* lanthanum yttriate (LaYO₃) in P6/mmm, (10-11) slab, 4.0 Å film: DFT (PBEsol) surface energy σ 0.66 J m-2